DFT results

Q: What does DFT (r2SCAN) give for CaNi2In2 (I4/mmm)?
A: The lattice constant a is 4.344 Å and the lattice constant c is 10.41 Å.

Q: What does hybrid DFT (HSE06) give for the Bi_Sn defect (6-fold site) in Sn2Mn2Cu (P2/c, No. 13) (1/12 substitution)?
A: The density of states within about 0.4 eV of the Fermi level is 0.316 states/eV per atom, the spin polarisation near the Fermi level is -10.39 %, the net spin moment of the cell is 45.03 μB and the largest spin moment on one atom is 4.041 μB.

Q: What does DFT (r2SCAN) give for Si substituting for Ge (site 1 of 2) in ZrTiGe2O8 (P2) (1 in 4)?
A: The lattice constant a is 4.616 Å, the lattice constant b is 5.307 Å, the lattice constant c is 4.875 Å, the mean distance from the doped site to its 6 nearest neighbours is 1.821 Å and the change in volume per atom is -2.148 %.

Q: What does DFT (r2SCAN) give for Li2MgIr (P-43m)?
A: The density of states within about 0.4 eV of the Fermi level is 0.313 states/eV per atom.

Q: What does OFR2 give for the V_Nb^{0} defect in NbSiC2 (Pmn21, No. 31) (32 atoms per supercell)?
A: The density of states within about 0.4 eV of the Fermi level is 0.280 states/eV per atom.

Task: estimate the mBEEF result for the V_N^{0} defect (site 1 of 3) in PbN3Cl (P21/m, No. 11) (40 atoms per supercell).
Answer: net spin moment of the cell 1 μB and largest spin moment on one atom 0.272 μB

Q: What does DFT (PBEsol) give for the (11-20) facet of NiAs-type TiS (4.8 Å thin film)?
A: The surface energy is 1.5 J/m².

Q: What does HSE06+D3 give for ordered ScAl0.5In0.5Se3 (Cm, No. 8) (remark: doubtful: the cell and its end members may not have kept one structure)?
A: The energy of mixing from ScInSe3 and ScAlSe3 in the Cmc21 structure is 5.952 meV/atom.

Q: What does DFT (r2SCAN) give for the Ti_Ge^{0} defect in VTi2Ge2 (P4/mbm, No. 127) (30 atoms per supercell)?
A: The density of states within about 0.4 eV of the Fermi level is 0.668 states/eV per atom.

Q: What does rVV10 give for InSb3S2Te4 (P1)?
A: The shear modulus (Hill average) is 11.26 GPa, the Young's modulus (Hill average) is 29.18 GPa and the Poisson's ratio (Hill average) is 0.296.

Task: estimate the WC result for Ru2ZrSc (Fm-3m, No. 225).
Answer: calculated band gap 0.0 eV

Task: estimate the DFT (PBEsol) result for ScFeSi (P4/nmm).
Answer: elastic constant C33 183.6 GPa, elastic constant C44 46.37 GPa, Poisson's ratio (Hill average) 0.282, longitudinal speed of sound in a polycrystal 6.652 km/s, transverse speed of sound in a polycrystal 3.668 km/s and elastic Debye temperature 492.1 K

Q: What does DFT (r2SCAN) give for the V_Ag^{0} defect (next to 7 Ag and 6 Cu) in AlCu6Ag5 (Cm, No. 8) (36 atoms per supercell)?
A: The mean outward shift of the defect site's first shell of neighbours is -0.027 Å and the largest shift of a host atom is 0.102 Å.

Task: estimate the DFT (r2SCAN) result for Pd substituting for Ag in Sr4Ag (R-3m) (1 in 7).
Answer: density of states within about 0.4 eV of the Fermi level 0.954 states/eV per atom

Q: What does hybrid DFT (HSE06) give for Ga2S3 (I41md, No. 109)?
A: The lattice constant a is 6.797 Å and the lattice constant c is 10.73 Å.

Task: estimate the DFT (PBEsol) result for the (0 1 0) facet of FrSeO2F (P21/m, No. 11) (16.5 Å thin film) (remark: doubtful: the cell isn't fully relaxed).
Answer: electron affinity 3.3 eV

Q: What does GFN1-xTB (tight binding) give for the Pt_Ti defect (site 2 of 2) in NiTi3S6 (R-3, No. 148) (8.33% Pt substitution)?
A: The density of states within about 0.4 eV of the Fermi level is 1.885 states/eV per atom.

Q: What does DFT (PBEsol) give for the P_N defect in InSm3N (Pm-3m, No. 221) (1/8 substitution)?
A: The lattice constant a is 4.977 Å, the mean distance from the doped site to its 6 nearest neighbours is 2.676 Å and the change in volume per atom is 4.027 %.

Task: estimate the OFR2 result for Pd8Co (I4/mmm, No. 139).
Answer: net moment 0.5 μB per atom

Task: estimate the optB88-vdW result for Ga6Nb12BC5 (P-31m, No. 162).
Answer: density of states within about 0.4 eV of the Fermi level 0.411 states/eV per atom

Task: estimate the DFT (r2SCAN) result for the (11-20) surface of In5NP2Sb2 (R3m) (8.4 Å film).
Answer: mean distance to the nearest neighbour 2.499 Å, distance between the film's outermost nuclei 7.846 Å and shortest distance between two atoms 2.084 Å

Task: estimate the DFT (r2SCAN) result for Sn3Si3Ge8 (Cm, No. 8).
Answer: volume 24 Å³ per atom

Task: estimate the DFT (PBEsol) result for a neutral Ge vacancy (next to 1 Ge and 3 Si) in SnGe4Si9 (R3m) (42-atom cell, from the pure elements).
Answer: defect formation energy 2.2 eV

Q: What does BEEF-vdW give for the Te_I defect (3-fold site) in In2SrI4 (C2/m, No. 12) (1/20 substitution)?
A: The net spin moment of the cell is 1.003 μB and the largest spin moment on one atom is 0.254 μB.